Calculated properties

Crystal & Symmetry & Functional & Density of states N(E) averaged over approximately E$_{F}$ ± 0.4 eV [states/eV per atom] \\
\hline
Si$_{5}$C$_{3}$Ge$_{2}$ & Cm, no. 8 & r2SCAN meta-GGA & 0.097 \\